α-cristobalite SiO2(101) with a single-silanol density of 4.9 nm⁻², band of the O-H stretch of weakly hydrogen-bonded OH bonded to Si (the highest in wavenumber of 3 such; 2 modes per cell) at the reacting site after the step Hf-O-H* + ZrCl4 → Hf-O-ZrCl3* + HCl (earlier: HfCl4 binds at O-H and loses Cl as HCl, then H2O replaces the grafted group's Cl with OH, releasing HCl (three times)), 1.6 nm² cell
functional: GGA-PBEsol
remark: not checked against measurements; the product may have lower forms
infrared band strength per cell for out-of-plane polarisation: 21 km/mol